crystal  space group  system  functional  vibrational energy ħω of S in the fixed host (lowest of three modes) [meV]  vibrational energy ħω of S in the fixed host (middle of three modes) [meV]  vibrational energy ħω of S in the fixed host (highest of three modes) [meV]
TaC  Fm-3m, No. 225  S_i defect, most stable site, S takes a site of C and pushes that atom out, S next to 1 C and 6 Ta, host C displaced off the lattice sites  r2SCAN  44  49  49